Simulation summary

When a (10-10)-oriented hexagonal titanium monoselenide surface (P6_3/mmc) (5.8 Å film) is calculated with PBEsol (remark: doubtful), the electronic DOS in a window of about ±0.2 eV centered on the Fermi energy is 0.562 states/eV per atom.
We ran PBEsol on monoclinic Pb4S2SeTe (C2/m) and found that its Debye temperature Θ_D from the average sound velocity is 208.2 K.
When trigonal ZrTiS2Se2 (P-3m1) is calculated with PBE+D3(BJ), the cell length a is 3.561 Å and the c is 11.60 Å.
When Br substituting for Te in 1T-CrTe2 (P-3m1) (1 in 18) is calculated with rev-vdW-DF2, the cell length a is 3.795 Å, the c is 6.076 Å, the mean dopant-site bond length (CN = 3) is 2.606 Å and the per-atom volume change ΔV/V_0 is 0.182 %.